Computed values

formula & system & functional & remark & result \\
\hline
bare β-Si3N4(0001) & F atom (bonded to Si of the surface; F-surface Si 1.58 Å; one of 2 alike) of the adsorbed product of the step WF5* → WF4* + F* (earlier: WF6 dissociates at its bond to F), coverage 0.67 per nm² & HSE06 ΔSCF on r²SCAN+rVV10 geometries & its lab check passed, but had no case like this; the surface is metastable, as it has a lower form; the product may have lower forms & core-level F 1s binding energy (from the vacuum level of the adsorbate-free surface, calibrated to one measured line) 691.50 eV \\
iodine transfer from cyclo[CH(SiI2)CHCHCHCH]* to the Ni/Si-terminated NiSi(010) surface (axes b < a < c), giving cyclo[CH(SiI)CHCHCHCH]* + I* & - & harmonic transition-state theory on RPBE//rev-vdW-DF2 & a bond is so stretched that an adsorbate may be little more than its pieces & log10 of the forward rate constant in s⁻¹ (200 °C) 11.6; log10 of the forward rate constant in s⁻¹ (300 °C) 11.7; log10 of the forward rate constant in s⁻¹ (400 °C) 11.8 \\